Within r2SCAN+rVV10 with independent particles and HSE06's gap, at long wavelengths, delafossite copper tantalum nitride is found to have a long-wave birefringence by independent particles of 0.252 and a long-wave refractive index by independent particles of 3.35.

Hf$_3$GeO$_8$ (P2/c) was studied in r2SCAN, where its static dielectric constant equals 29.